Simulation summary

According to DD-r²SCAN, Se on O's site in monoclinic HfO2 (P21/c) (in its lowest form at each charge) (remark: not checked against measurements) has a minimum principal component of the elastic dipole tensor, charge state +2, Fermi level at the valence band maximum (positive for expansion) of 7.4 eV, an intermediate principal double-force moment of the defect (elastic dipole, positive = expansive), charge +2, Fermi level at the top of the valence band of 13.7 eV and a largest principal value of the elastic dipole tensor in charge state +2 with the Fermi level at the VBM (positive for lattice expansion) of 23.2 eV.